Computed values

DFT-PBE predicts that the (010) facet of CuSn$_{4}$ (Ccce) (18.1 Å film) has an average nearest-neighbor distance of 2.778 Å, a slab thickness between the outermost nuclei of 14.85 Å and a shortest nearest-neighbor distance of 2.728 Å. HSE06@PBE predicts that the (110) facet of zinc-blende indium(III) phosphide (4.2 Å film) has an electron affinity of 3.41 eV. Experiment gives the (110) surface of InP (F-43m) an electron affinity of 4.38 eV (single crystal, (110) face, photoelectric threshold minus gap). DFT (LDA) gives a neutral Ge vacancy in GeSn3 (P2/m) (32-atom cell) a mean outward relaxation of the nearest neighbours around the defect of -0.521 Å and a maximum host-atom displacement Δr$_{max}$ of 2.100 Å. DFT (LDA) gives ordered Sn$_{0.5}$Si$_{0.5}$O$_{2}$ (Cmmm) an average volume per atom of 9.6 A^3/atom. SCAN gives the (11-20) facet of In$_{2}$NP (P3m1) (9.7 Å film) an ionization potential (IP) of 5.27 eV. DFT (r2SCAN) predicts that SnPt$_{3}$S$_{2}$Se$_{6}$ (P3m1) (remark: doubtful: it includes the strain energy of another functional's geometry) has a ΔE$_{f}$ of -0.44 eV/atom. DFT (LDA) gives AlGa$_{3}$PAs$_{3}$ (Pm) an average volume per atom of 21.6 A^3/atom. DFT-PBEsol predicts that AlInN2 (Cm) has an average volume per atom of 12.7 A^3/atom. DFT (r2SCAN) predicts that the (100) facet of C54 titanium digermanide (Fddd) (4.9 Å film) has a surface energy σ of 0.94 J/m2. DFT (LDA) gives the (11-20) facet of Ga$_{2}$AlAs$_{2}$Sb (P3m1) (8.2 Å film) (remark: doubtful: it includes the strain energy of another functional's geometry) a surface energy σ of 0.71 J/m2. DFT-PBEsol gives Cs4SnTe3S (R3m) an average volume per atom of 45.6 A^3/atom. PBE+D3(BJ) predicts that a sheet of gamma-InSe (R3m) (2 layers) (remark: doubtful) has a hole conductivity effective mass (directional harmonic mean) of 2.274 m0. DFT-PBEsol gives the (11-20) facet of Ti$_{2}$CO (R-3m) (6.0 Å film) a DOS near E$_{F}$ (about ±0.2 eV) of 0.570 states/eV per atom. DFT (r2SCAN) gives an aluminum atom occupying a silicon lattice site (Al$_\text{Si}$) (site 4 of 9) in ordered Ge$_{0.5}$Si$_{4.5}$C (Cm) (1 in 18) a DOS near E$_{F}$ (about ±0.4 eV) of 0.115 states/eV per atom. DFT-PBE gives the (111) surface of Cs2TeCl6 (Fm-3m) (5.8 Å film) (remark: doubtful: it includes the strain energy of another functional's geometry) a surface energy σ of 0.01 J/m2. DFT-PBEsol predicts that ordered Mo$_{0.5}$W$_{0.5}$Si$_{2}$ (Cmmm) has a ΔE$_{f}$ of -0.53 eV/atom. DFT (r2SCAN) predicts that Li$_{5}$Sn$_{2}$ (R-3m) has a DOS near E$_{F}$ (about ±0.4 eV) of 0.153 states/eV per atom. HSE06+D3(BJ)-ATM predicts that a neutral missing aluminum atom (v$_\text{Al}$) in YAP (yttrium orthoaluminate) (40-atom cell) has a calculated width of the largest electronic gap close to E$_{F}$ of 5.893 eV, a calculated energy separation between the highest filled and lowest empty states of 0.331 eV, a total magnetization of the cell of 3 μ_B and a highest spin magnetic moment among all atomic sites of 0.557 μ_B. DFT-PBE predicts that ScCu$_{2}$InO$_{4}$ (P-3m1) (under -1% of biaxial strain in the (0001) plane) has a unit cell dimension a of 3.269 Å and a unit cell dimension c of 11.65 Å. DFT (LDA) predicts that the (11-20) facet of ordered Mg$_{0.5}$Zn$_{0.5}$Se (P3m1) (8.2 Å film) has an electron affinity of 3.94 eV. DFT (r2SCAN) predicts that the (110) facet of cubic boron arsenide (8.4 Å film) has an average nearest-neighbor distance of 2.035 Å, a slab thickness between the outermost nuclei of 7.124 Å and a shortest nearest-neighbor distance of 2.002 Å. DFT-PBEsol predicts that the (001) facet of wolframite-type magnesium tungsten oxide (P2/c) (9.9 Å film) has a calculated energy band gap of 3.17 eV. In experiments on bulk MgWO4 (wolframite, P2/c), the band gap is 4.06 eV (direct, optical absorption). HSE06@PBE predicts that K2SnBr6 (P21/c) (remark: doubtful) has a calculated width of the largest electronic gap close to E$_{F}$ of 2.791 eV. PBE+D3(BJ) predicts that a two-dimensional structure of WSSe (P-3m1) (1 layer) (remark: doubtful) has an ionization potential (IP) of 5.02 eV. GFN1-xTB (tight binding) predicts that Zr2SnPtS8 (C2/m) (remark: doubtful: it relaxed to a cell whose proportions differ from the given one's by over 8%) has a hole conductivity effective mass (directional harmonic mean) of 0.962 m0, a G$_{VRH}$ of 24.06 GPa, a VRH Young's modulus of 62.60 GPa, a maximum zone-centre phonon frequency ω$_{max}$ of the modelled cell of 434.7 cm⁻¹ and a Poisson's ratio from the Hill-averaged bulk and shear moduli of 0.301. rev-vdW-DF2 gives a neutral oxygen interstitial (O$_\text{i}$) in tungsten dioxide (P6$_{3}$/mmc) (24-atom cell, O-rich) a formation energy E$_{f}$ of 2.77 eV. revPBE gives TiSi$_{2}$O$_{6}$ (C2) an average volume per atom of 15.9 A^3/atom. DFT-PBE gives the (100) facet of ordered SnS$_{0.5}$Se$_{0.5}$ (Pmn2$_{1}$) (8.2 Å film) an electron affinity of 4.11 eV. PET-OMat-S (machine-learned potential) gives a bismuth atom occupying a tantalum lattice site (Bi$_\text{Ta}$) in a sheet of tantalum(IV) sulfide (1 in 12) a substitution energy E$_{sub}$ of 3.40 eV. DFT-PBEsol predicts that the (0001) surface of C40 TaSi2 (P6222) (10.9 Å film) has a DOS near E$_{F}$ (about ±0.2 eV) of 0.708 states/eV per atom. DFT-PBEsol predicts that the (11-20) surface of MgNiO2 (R-3m) (7.4 Å film) has an average nearest-neighbor distance of 1.999 Å, a slab thickness between the outermost nuclei of 5.824 Å and a shortest nearest-neighbor distance of 1.928 Å. PBE0@PBE predicts that InGaSe2 (R3m) has a calculated min. direct gap of 1.597 eV.